the (11-20) Li<sub>2</sub>SnN<sub>2</sub> surface [#164] (6.5 Å thick film) was studied in PBEsol, where its average nearest-neighbor distance equals 2.034 Å, its extent of the slab's atomic coordinates along the surface normal equals 5.258 Å and its separation of the closest pair of atoms equals 1.995 Å.